At the rev-vdW-DF2 level, a substitutional tungsten impurity at the hafnium site in rhombohedral ordered Hf0.25Zr0.25Ti0.5N in #166 (1 of 4 replaced) shows an average DOS within approximately ±0.4 eV of the Fermi level of 0.389 states/eV per atom. At the PBEsol+DMFT level, a substitutional phosphorus impurity at the nitrogen site in antiperovskite Cr3GaN (1 of 8 replaced) shows a maximum long-time d-shell magnetic moment in the paramagnetic phase of 0.909 μB and a largest instantaneous d-shell moment m_inst of 2.240 μB. According to HSE06 hybrid DFT, the tetragonal AgCaLaMg(110) surface in #99 (film thickness 5.3 Å) has a work function φ of 2.96 eV. According to DFT-LDA, a substitutional phosphorus impurity at the arsenic site in trigonal AsSb4Te7 in #164 (1 of 4 replaced) (remark: doubtful: it includes the strain energy of another functional's geometry) has an energy of substitution of 0.47 eV. According to r2SCAN+D3(BJ)-ATM, the (010) surface of Hf2CuGe in P21/m (3.7 Å film) has a work function φ of 3.61 eV. According to HSE06+D3(BJ), triclinic Hf3Se5Sn2Te5 in #1 has an average DOS within approximately ±0.4 eV of the Fermi level of 0.102 states/eV per atom. According to r2SCAN+D3(BJ), the tetragonal F6K2NaSc(100) surface in #87 (film thickness 8.9 Å) has a surface energy γ of 0.80 J m⁻². According to GGA-PBEsol, a substitutional tellurium impurity at the arsenic site (site 1 of 3) in monoclinic As6Pt4Sr in #15 (1 of 24 replaced) has an energy of substitution of 0.65 eV. According to mBEEF, a sheet of ScSbSe2Te in Cm (2 layers) (remark: doubtful) has an EA of 4.66 eV. According to r2SCAN meta-GGA, a neutral O vacancy in KLaO2 in P63/mmc (32-atom cell, from the pure elements) has a defect formation energy of 6.83 eV. According to r2SCAN-L, the hexagonal Se2SnTa(11-20) surface in #187 (film thickness 10.2 Å) has a work function φ of 4.16 eV. According to r2SCAN meta-GGA, the orthorhombic MgS2SeZn2(100) surface in #44 (film thickness 11.7 Å) has an EA of 3.32 eV. According to LAK, a substitutional platinum impurity at the nickel site in hexagonal Mg5Ni in #189 (1 of 6 replaced) (remark: doubtful: it includes the strain energy of another functional's geometry) has an energy of substitution of -2.29 eV. At the r2SCAN meta-GGA level, a substitutional thallium impurity at the indium site in orthorhombic In2MnO8Te in #65 (doped with 25% thallium) shows a total magnetic moment per cell of 6 μB and a largest atomic spin magnetic moment of 2.660 μB. According to HSE12s, the (11-20) surface of Ti2Ni3Si4 in P-3m1 (5.7 Å film) has an average DOS within approximately ±0.2 eV of the Fermi level of 0.366 states/eV per atom. According to TASK, the 2H-silicon(10-11) surface (7.3 Å thick hydrogen-passivated film) has a theoretical lowest direct bandgap of 1.964 eV. Measurements on bulk Si (Fd-3m) find a smallest direct gap of 3.3 eV (approximate direct optical transition threshold). According to rVV10, an atomically thin sheet of triclinic F12MnTa2 in #2 (1-layer slab) has a magnetic moment per atom of 0.33 μ_B/atom. According to HSE06 hybrid DFT, a neutral germanium vacancy (site 3 of 3) in triclinic FeGe3 in #2 (32-atom simulation cell, Fe-rich chemical potentials) (remark: doubtful: it includes the strain energy of another functional's geometry) has a defect formation energy of 2.07 eV. According to DFT-LDA, orthorhombic arsenic pentaselenide in #43 has a theoretical max. energy gap near EF of 1.722 eV and a theoretical energy gap between occupied and unoccupied states of 1.722 eV. According to HSE06 hybrid DFT, the tetragonal GaNi2Sc3(110) surface in #123 (film thickness 9.0 Å) has a work function φ of 3.54 eV. According to MACE-MPA-0 (machine-learned potential), VWAl in P3m1 has a mean atomic volume of 14.7 A^3/atom. According to r2SCAN meta-GGA, the monoclinic AlCa2F8(100) surface in #12 (film thickness 13.1 Å) has a surface energy γ of 0.68 J m⁻². According to MGGAC, orthorhombic Ag2SiTe3 in #36 has an average electron effective mass of 0.59 m₀. At the GAM level, a neutral S vacancy (next to 1 Cu, 2 Sc and 1 Sn) in ScCuSnS3 in Cmc21 (36-atom cell, from the pure elements) (remark: doubtful: it includes the strain energy of another functional's geometry) shows a defect formation energy of 2.12 eV.